At the HSE06 level, a C vacancy near the interface of SiO2 on 4H-SiC(11-20) (5.3 Å past interface 2 into 4H-SiC, position bonded to 4 silicon atoms) (remark: one site in one model; shallow levels aren't counted) shows a thermodynamically stable charge state with EF at the 4H-SiC valence band maximum of 2 e and a stable charge state at the CBM of 4H-SiC of -2 e.